First-principles data

## lithium calcium oxide Li₂CaO [P4/nmm, no. 129], (111) surface plane
r2SCAN meta-GGA results
work function: 2.4 eV